1. ordered GaP₀.₂₅Sb₀.₇₅ in R3m, no. 160, Si-on-Sb substitution (Si_Sb) (site 2 of 3), 1-in-12 replacement: r²SCAN+SOC (remark: doubtful: it includes the strain energy of another functional's geometry) substitution energy 0.63 eV